Computed values

Crystal & Space group & System & Theory & Result \\
\hline
CaLa$_{2}$O$_{4}$ & Fd$\bar{3}$m, #227 & lattice fixed to that of CaY$_{2}$O$_{4}$ & DFT-HSE06 & computed minimum direct band gap 5.151 eV; G$_{Hill}$ 15.62 GPa; modulus of elasticity (Hill average) 45.59 GPa; elastic tensor component C$_{11}$ 193.2 GPa; elastic tensor component C$_{12}$ 180.4 GPa; elastic tensor component C$_{44}$ 28.07 GPa \\
In$_{3}$GaTa$_{4}$O$_{16}$ & C2, #5 & - & HSEsol & computed minimum direct band gap 5.347 eV \\
TlGaSSe & P3m1, #156 & - & LMBJ & computed minimum direct band gap 1.019 eV \\
alpha-B2O3 & P3121 & -1.5% uniaxial strain along [0001] & HSE06@PBE & computed minimum direct band gap 8.812 eV \\